DFT results

## ZrW₂TiSi₄ [#6], +0.75% biaxial strain in the (001) plane
DFT (r2SCAN) results
electronic density of states near the Fermi level (within about 0.2 eV): 0.608 states/eV per atom

## LiAg3I4 [C2/m]
GFN1-xTB (tight binding) results
minimum optical phonon frequency ω_min at the Γ point (imaginary modes negative): 38.70 cm^-1